Simulation summary

diamond cubic Si (Fd-3m, No. 227), Au_Si–Bi_Si pair, charge -1, spin 1/2, about C1 symmetry, nucleus: Si with 3 Si at 2.32 to 2.36 Å and 1 Au at 2.38 Å, with the most spin by r²SCAN on HSE06 geometries → ∫(ρ↑ − ρ↓) dV over the atom's Voronoi cell 0.197 electrons
amorphous Ga-Zn mixed oxide with a molar Ga-to-Zn ratio of 5:1, O atom (of a hydroxyl; neighbours Ga at 1.92 Å (which has 4 O), Ga at 1.95 Å (5 O); H at 0.993 Å; 0.99 Å from the defect) at interstitial H (charge +1; as a hydroxyl; nearest metals Ga at 2.3 Å, Ga at 2.4 Å, Ga at 2.7 Å, Ga at 2.9 Å and Ga at 3.0 Å) by r2SCAN meta-GGA (remark: not checked against measurements; a learned potential made the glass; without the cell's charged background, about 0.2 eV higher per unit of positive charge; with the core hole its sign may differ) → initial-state chemical shift of the O 1s binding energy from its mean in the defect-free film 0.73 eV, initial-state contribution to the O 1s binding energy shift, referenced to the same atom with no defect present 1.16 eV
CN4Si2 (Aea2, No. 41), Sc_Si by DD-RSH-CAM (remark: the carriers may be the host's own; a charge may not be stable; a further charge may be stable; this method missed its lab check) → maximum stable charge state 1 e
amorphous Ga-Zn oxide (Ga:Zn = 1:2), O atom (bonded to 4 Zn at 1.87 to 2.16 Å), defect-free, quenched sample 4 by HSE06 on r²SCAN geometries (remark: such values missed their lab check; a learned potential made the glass) → ¹⁷O C_Q 2.01 MHz
wurtzite AlN (P63mc, No. 186), Ge_Al–V_Al pair, charge 0, spin 1, about C1 symmetry, nucleus: Al with 4 N at 1.87 to 1.91 Å, 4.6 Å from the atom with the most spin by DD-PBE0 on HSE06 geometries → ²⁷Al quadrupolar coupling constant 4.89 MHz, ∫(ρ↑ − ρ↓) dV over the atom's Voronoi cell 0.000 electrons
regular Ge-Ge bond plus F near the nitrided-GeO2-on-Ge(001) interface, 1.1 Å from interface 2 on the Ge side by HSE06 hybrid DFT (remark: one site in one model; not checked against measurements) → BE w.r.t. interstitial F at 7.0 Å into Ge (BE > 0 if bound, EF = E_VBM of Ge) 0.85 eV, binding energy relative to interstitial F at a depth of 7.0 Å in the Ge (positive if bound) with the Fermi level at Ge midgap 0.52 eV
amorphous SiO2 with one OH group to six Si (modelled as Si36O75H6), reaction Si-O + CH3OH → Si-OCH3 + H-O of one molecule with one Si-O bond, at one 1.62 Å bond picked as typical, with the attacked Si bonded to 4 O, and the leaving O to 2 Si at an angle of 128° to the bond by rev-vdW-DF2 on r²SCAN+rVV10 geometries (remark: barely checked against measurements; the glass is a bond-switching model; probably about 0.2 eV too low, to judge by coupled cluster on molecules; the highest of 2 saddles; a higher saddle may lie on the way) → barrier height ΔE‡ relative to the infinitely separated molecule and glass 1.61 eV, activation energy Ea from the lowest-energy pre-reaction state at the bond 1.56 eV
Mg/Si co-doped rocksalt Al0.67Sc0.33N with 4.17% Mg and 4.17% Si on the cation sites, no applied stress, one SQS realization with cell contents Al28Sc16Si2Mg2N48 by r2SCAN meta-GGA (remark: the same calculation in HSE06 missed its lab check) → calculated E_gap (counting any defect levels) 1.75 eV
Zn at the Σ9 (114)[1-10] symmetric tilt grain boundary in fcc Rh, substituting for Rh, 3.26 solute atoms per nm² by PBEsol + Landauer transport (remark: the same calculation in r2SCAN missed its lab check on pure metals' clean boundaries; may not be converged) → segregation-induced change in GB specific resistance 0.181 fΩ m², AR 0.600 fΩ m², average electron reflection coefficient 58.6 %, Landauer–Büttiker conductance per unit area 0.9760 ×10¹⁵ S/m²
CMo (P-6m2, No. 187), diffusion of interstitial tantalum by RPBE on r²SCAN geometries (remark: not checked against measurements; a lower path may be missing) → Em in the (001) plane 3.96 eV, upper-bound activation energy for migration in three dimensions 4.12 eV, transition-state solution energy of Ta, highest saddle, vs. elemental bulk Ta 12.09 eV, migration barrier for purely interstitial diffusion, without occupying a host lattice site 3.53 eV
Ag at an Ti site in a-TiB2, mean across local environments, one per site by r2SCAN meta-GGA (remark: not checked against measurements; a learned potential made the glass; sites were chosen for an easy hop of the host's atom) → energy barrier for hopping into an adjacent Ti vacancy 0.71 eV
α-cristobalite SiO2(101) with 4.9 Q³ silanols/nm², adsorbed product of the step O-GaMe2* + O3 → O-GaMe(OOOMe)* (earlier: GaMe3 binds at O-H and loses Me as CH4), at a coverage of 0.61/nm² by r²SCAN on r²SCAN+rVV10 geometries (remark: the product may have lower forms) → vacuum level with the adsorbate relative to that of the adsorbate-free surface 0.01 eV
amorphous mixed oxide of indium, gallium and zinc in the atomic proportions 1:4:1, Ga atom (neighbours O at 1.81, 1.86, 1.86 and 1.88 Å; nearest metal Ga at 3.00 Å; 4.4 Å from the defect) at an O vacancy (charge +1; the missing O was bonded to 2 Ga and 1 Zn; nearest metals Ga at 1.7 Å, Ga at 2.5 Å, Zn at 2.6 Å, Ga at 2.9 Å and Ga at 3.5 Å) by r2SCAN meta-GGA (remark: a learned potential made the glass; it may ionize in a larger cell; this form is never the stable one in HSE06) → site-projected s spin magnetisation (PAW sphere) 0.010 electrons, atomic p spin population (PAW sphere) 0.007 electrons, d spin density integrated over the atom's PAW sphere 0.001 electrons
Pt in place of one Ru atom in the top plane of the Ru(10-11) surface by BEEF-vdW on rescaled rev-vdW-DF2 geometries (remark: the same calculation in rev-vdW-DF2 missed its lab check on pure metals) → substitution energy of Pt for Ru relative to bulk Pt and bulk Ru -0.80 eV, segregation energy relative to the equivalent site 4.4 Å below the surface (negative if this site is favored) -0.83 eV
amorphous In-Ga-Zn oxide (In:Ga:Zn = 2:3:1), Zn atom (bonded to 4 O; 2.89 Å from the defect) at interstitial H (charge -1; as H on metal; nearest metals Zn at 1.7 Å, Ga at 2.0 Å, In at 2.2 Å, In at 2.3 Å and Zn at 2.9 Å) by LAK on r²SCAN geometries (remark: such values missed their lab check; a learned potential made the glass; usually not the lowest form at this charge) → nuclear quadrupole coupling constant C_Q of ⁶⁷Zn 22.6 MHz
bare Ge(100), with buckled dimers (p(2×2)), reaction SiCl4 → SiCl3* + Cl* (dissociative adsorption), 1.28 nm² cell by r²SCAN+rVV10 (remark: not checked against measurements) → precursor-state adsorption energy before reaction (negative = bound) -0.44 eV, energy of the product relative to the separated reactants -1.54 eV, product energy referenced to the separated reactants, at the energetically preferred site found -1.75 eV
OH-covered monoclinic HfO2(-111) (2.3 terminal OH nm⁻², 2.3 bridging OH nm⁻²), gain peak (mostly the O-H stretch of hydrogen-bonded OH bonded to two Hf) in the infrared difference spectrum (after less before, reacting groups only, field normal to the surface, 20 cm-1 line width) of the step O-H* + SiH3(NSi2H6) → O-SiH3* + disilazane, computational cell 1.3 nm² in area by r²SCAN+rVV10 (remark: not checked against measurements; the product may have lower forms) → IR intensity gain per cell, expressed as a single line of equal peak height 28 km/mol
AlLu2Ni2 (Immm, No. 71) by RPBE (remark: not checked against measurements) → λe-ph 0.298, λtr (∥ a) 0.298, electron–phonon transport coupling parameter λtr for current along b 0.311, transport EPC constant λtr (c axis) 0.336, ωln (log-averaged phonon frequency) 14.0 meV
added Ir atom in a-La2Si2O7, +1 charge state, average over supercells by HSE06 on r²SCAN geometries (remark: not checked against measurements; a learned potential made the glass; a lower path may be missing) → effective migration barrier over 10 Å, measured from the lowest site 2.85 eV
GaInO4Zn (R3m, No. 160), Sb_Zn, ordered supercell, q = +2, 1 unpaired e⁻, free carriers excluded as phonon scatterers, 1×10²⁰ defects/cm³, averaged over all directions by r²SCAN + T-matrix and Boltzmann transport (remark: this method missed its lab check on dopants that give free carriers; the defect's scattering is probably a little low; leaves out scattering by the defect's spin or reorientation; the real, disordered material conducts heat much less well) → lattice contribution to the thermal conductivity at 200 K 17.7 W m-1 K-1, lattice contribution to the thermal conductivity at 400 K 9.83 W m-1 K-1, lattice contribution to the thermal conductivity at 600 K 6.96 W m-1 K-1
Ir(EtCp)(chd) adsorbed on Ir(111) precovered with 3.7 NH per nm², 1.61 nm² cell, chd: 1,3-cyclohexadiene by rev-vdW-DF2 (remark: the layer has a lower arrangement that the search missed; the search may have missed a lower arrangement of the layer) → longest C-C bond length in the adsorbate 1.54 Å, longest iridium-carbon bond length in the adsorbate 2.30 Å
GaN (P63mc, No. 186), primary N recoil, wurtzite, PKA bonded to 4 Ga, 192-atom supercell at 0 K, recoil direction [0.45 -1 0.55 0.56], 32° from the direction to a bonded neighbor, impact parameter 1.0 Å with the Ga atom 1.6 Å ahead by r²SCAN molecular dynamics → peak displacement of the struck atom (11.9 eV recoil) 1.44 Å, peak displacement of the struck atom (14.3 eV recoil) 1.73 Å, peak displacement of the struck atom (15.7 eV recoil) 2.46 Å, peak displacement of the struck atom (17.2 eV recoil) 2.87 Å
HF/H3O⁺ etching of the Si-H bond of the SiH(GeH3)2-H cluster (model for SiGe) in water, direct mechanism with no adduct intermediate, 3 additional explicit waters, preformed etchant complex at 1 mol/L by ωB97M-V/SMD//B3LYP-D4 (remark: this method missed its lab check) → reactant complex (RC) electronic energy relative to infinitely separated reactants -24.3 kJ/mol, electronic energy of the transition state with respect to the isolated reactants, Si-F bond forming while Si-H breaks with transfer of 3 H 48.0 kJ/mol, electronic energy of the post-reactive complex measured from the reactants at infinite separation -72.3 kJ/mol
amorphous mixed oxide of indium, gallium and zinc in the atomic proportions 1:3:6, O atom (bonded to 4 Zn; 2.92 Å from the defect) at an O vacancy holding two H (charge +2; as one H on metal and a hydroxyl; the missing O was bonded to 2 Ga and 1 Zn; nearest metals Ga at 1.8 Å, Ga at 1.9 Å, Zn at 2.6 Å, Zn at 3.2 Å and Ga at 3.4 Å) by LAK on r²SCAN geometries (remark: such values missed their lab check; a learned potential made the glass; the sign means little, as η is near 1) → ¹⁷O C_Q 2.17 MHz
CdSe (P63mc, No. 186), substitutional Zn solute on the Cd site at the (0001) deformation fault (I2), charge state 0 by PBEsol on rescaled r²SCAN geometries (VASP) (remark: not checked against measurements) → segregation energy at the site closest to the fault plane (negative = bound) -0.005 eV, E_seg at the most stable site near the fault, negative for binding -0.008 eV
Co(EtCp)2 adsorbed on Si-terminated CoSi2(111) precovered with 2.7 N(CH3)2 per nm², slab area 1.49 × 10⁻¹⁴ cm² per cell by rev-vdW-DF2 → net QTAIM charge on the adsorbate 0.34 e, work-function difference between the surface with and without the adsorbate -0.89 eV, wavenumber of the stiffest harmonic adsorbate mode 3136 cm⁻¹
AlI3* + CuI* → AlI4* + Cu* over Al/Cu-terminated η2-CuAl(001), axes labelled so that b < c < a by optB88-vdW//rev-vdW-DF2 (remark: the same calculation in rev-vdW-DF2 missed its lab check; only an estimate, as no saddle converged; further bonds break past the saddle) → ETS − EIS, with the reactants adsorbed separately as the initial state 1.02 eV
bare wurtzite ZnO(10-10), surface Zn atom (bonded to 3 O, and to F of the adsorbate; 1.0 Å below the adsorbate-free surface's top heavy atom; Zn-O 1.86 to 1.96 Å, Zn-adsorbate F 2.01 Å; one of 3 alike) beside the adsorbed product of the step WF5* → WF4* + F* (earlier: WF6 dissociates at its bond to F), coverage 0.75 per nm² by PBEsol ΔSCF on r²SCAN+rVV10 geometries (remark: its lab check passed, but had no case like this; the product may have lower forms) → binding energy offset of the zinc 2p3/2 photoemission peak from the substrate's own peak 0.16 eV
aqueous-phase complexation reaction Zr(OH)4(H2O)2 + C6H13NO4 ⇌ Zr(C6H10NO4)(OH)(H2O)2 + 3 H2O, ligand, in any protonation state: bicinate by PBE0-D3(BJ)/SMD//B3LYP-D4 with no outer waters (remark: not checked against measurements, and ωB97M-V/SMD's mean absolute error on binding constants is 9.3 log units) → logarithm of the equilibrium constant (log_10 K) at 25 °C 8.3
monoclinic O2Zr, Ca_Zr–H_i pair, most stable configuration of each charge state by DD-r²SCAN (remark: the pair may not be bound; not checked against measurements) → relaxation volume of the defect with charge -3, electron chemical potential at the VBM 14.4 Å³, relaxation volume in charge state -3 with the Fermi level at the conduction band minimum 13.5 Å³, formation energy shift per percent of tensile biaxial (001) strain, q = -3, at EF = EV -251 meV/%, strain derivative of the defect formation energy under uniaxial tension along [100], charge state -3, Fermi level at the VBM -191 meV/%
A-type La2O3, F_O–Ge_La pair, charge +1, spin 1/2, on the O site with 6 La at a mean 2.73 Å, about Cs symmetry, nucleus: Ge with 4 O at 1.88 to 1.93 Å, part of the defect and with the most spin by HSE06 hybrid DFT (remark: this charge is never the stable one; the isotropic part lacks core polarization) → ⁷³Ge Fermi contact hyperfine interaction -692 MHz, ⁷³Ge dipolar hyperfine constant T (A∥ = a_iso + 2T) -12.5 MHz
zinc-blende AsGa, Mo_Ga, most stable configuration of each charge state by HSE06 hybrid DFT (remark: the spin is unsure) → V_rel (q = 0) 2.5 Å³, lower bound over defect orientations of the formation energy change per unit tensile biaxial strain in the (001) plane, defect charge 0 -20 meV/%, (dE_f/dε_∥)_max over orientations, (001) biaxial strain, tension positive, q = 0 1 meV/%, minimum ∂E_form/∂ε over orientations, uniaxial tension along [110] with lateral relaxation, charge state 0 -10 meV/%, highest slope of formation energy vs. tensile strain among defect orientations, uniaxial stress along [110], charge 0 0 meV/%